HSE06 on r²SCAN geometries gives a Ga atom (bonded to 4 O; 3.31 Å from the defect) at an O vacancy holding one H (charge +1; as H on metal; the missing O was bonded to 2 Ga and 1 Zn; nearest metals Ga at 1.8 Å, Ga at 1.9 Å, Zn at 2.6 Å, Zn at 3.0 Å and Zn at 3.2 Å) in amorphous InGaZnO4 of low density (5.24 g/cm³) (remark: such values missed their lab check; a learned potential made the glass) a quadrupole coupling C_Q of ⁷¹Ga of -5.9 MHz.